First-principles data

Task: estimate the r2SCAN+rVV10 result for YBiS3 (P2_1/m).
Answer: rms displacement u_rms of Y along [100] at T = 298 K 0.094 Å, root-mean-square displacement of yttrium atoms along b at 298 K 0.084 Å, root-mean-square displacement of yttrium along the c axis at 298 K 0.119 Å, rms displacement u_rms of Bi along [100] at T = 298 K 0.103 Å, root-mean-square displacement of bismuth atoms along b at 298 K 0.098 Å and root-mean-square displacement of bismuth along the c axis at 298 K 0.120 Å

Task: estimate the r2SCAN+rVV10 result for TlSmS2 (R-3m).
Answer: root-mean-square displacement of thallium along the c axis at 298 K 0.151 Å, rms thermal displacement of Tl atoms normal to the c axis at 298 K 0.147 Å, root-mean-square displacement of samarium along the c axis at 298 K 0.104 Å, rms thermal displacement of Sm atoms normal to the c axis at 298 K 0.083 Å, root-mean-square displacement of sulfur along the c axis at 298 K 0.100 Å and rms thermal displacement of S atoms normal to the c axis at 298 K 0.096 Å

Q: What does r2SCAN+rVV10 give for Ba2SiS4 (barium orthothiosilicate) (P2_1/m)?
A: The rms displacement u_rms of S along [100] at T = 298 K is 0.115 Å, the root-mean-square displacement of sulfur atoms along b at 298 K is 0.119 Å and the root-mean-square displacement of sulfur along the c axis at 298 K is 0.107 Å.

Q: What does r2SCAN+rVV10 give for Ag3VSe3S (R3m)?
A: The root-mean-square displacement of silver along the c axis at 298 K is 0.197 Å, the rms thermal displacement of Ag atoms normal to the c axis at 298 K is 0.200 Å, the root-mean-square displacement of vanadium along the c axis at 298 K is 0.122 Å, the rms thermal displacement of V atoms normal to the c axis at 298 K is 0.125 Å, the root-mean-square displacement of selenium along the c axis at 298 K is 0.166 Å and the rms thermal displacement of Se atoms normal to the c axis at 298 K is 0.161 Å.

Q: What does DFT (r2SCAN) give for Tb3GaO6 (Cmc2_1)?
A: The rms displacement u_rms of O along [100] at T = 298 K is 0.079 Å, the root-mean-square displacement of oxygen atoms along b at 298 K is 0.076 Å and the root-mean-square displacement of oxygen along the c axis at 298 K is 0.074 Å.

Q: What does r2SCAN+rVV10 give for YTeO3(NO3) (Cmce)?
A: The rms displacement u_rms of Y along [100] at T = 298 K is 0.076 Å, the root-mean-square displacement of yttrium atoms along b at 298 K is 0.106 Å, the root-mean-square displacement of yttrium along the c axis at 298 K is 0.084 Å, the rms displacement u_rms of N along [100] at T = 298 K is 0.147 Å, the root-mean-square displacement of nitrogen atoms along b at 298 K is 0.109 Å and the root-mean-square displacement of nitrogen along the c axis at 298 K is 0.106 Å.

Task: estimate the DFT (r2SCAN) result for Ba6Ca2RuIr3O18 (Cm).
Answer: rms displacement u_rms of O along [100] at T = 298 K 0.108 Å, root-mean-square displacement of oxygen atoms along b at 298 K 0.109 Å and root-mean-square displacement of oxygen along the c axis at 298 K 0.108 Å

Q: What does DFT (r2SCAN) give for TlZr2(PO4)3 (R-3c)?
A: The root-mean-square displacement of oxygen along the c axis at 298 K is 0.113 Å and the rms thermal displacement of O atoms normal to the c axis at 298 K is 0.119 Å.

Task: estimate the DFT (r2SCAN) result for ErNiGa2 (Cmcm).
Answer: rms displacement u_rms of Er along [100] at T = 298 K 0.079 Å, root-mean-square displacement of erbium atoms along b at 298 K 0.077 Å, root-mean-square displacement of erbium along the c axis at 298 K 0.078 Å, rms displacement u_rms of Ni along [100] at T = 298 K 0.073 Å, root-mean-square displacement of nickel atoms along b at 298 K 0.080 Å and root-mean-square displacement of nickel along the c axis at 298 K 0.084 Å

Q: What does r2SCAN+rVV10 give for CsGdHgSe3 (Cmcm)?
A: The rms displacement u_rms of Cs along [100] at T = 298 K is 0.144 Å, the root-mean-square displacement of cesium atoms along b at 298 K is 0.133 Å, the root-mean-square displacement of cesium along the c axis at 298 K is 0.180 Å, the rms displacement u_rms of Gd along [100] at T = 298 K is 0.095 Å, the root-mean-square displacement of gadolinium atoms along b at 298 K is 0.125 Å and the root-mean-square displacement of gadolinium along the c axis at 298 K is 0.099 Å.

Q: What does DFT (r2SCAN) give for Na5Zr2F13 (C2/m)?
A: The rms displacement u_rms of F along [100] at T = 298 K is 0.132 Å, the root-mean-square displacement of fluorine atoms along b at 298 K is 0.137 Å and the root-mean-square displacement of fluorine along the c axis at 298 K is 0.128 Å.

Task: estimate the r2SCAN+rVV10 result for TiSe3 (titanium triselenide) (P2_1/m).
Answer: rms displacement u_rms of Ti along [100] at T = 298 K 0.102 Å, root-mean-square displacement of titanium atoms along b at 298 K 0.075 Å, root-mean-square displacement of titanium along the c axis at 298 K 0.089 Å, rms displacement u_rms of Se along [100] at T = 298 K 0.098 Å, root-mean-square displacement of selenium atoms along b at 298 K 0.107 Å and root-mean-square displacement of selenium along the c axis at 298 K 0.111 Å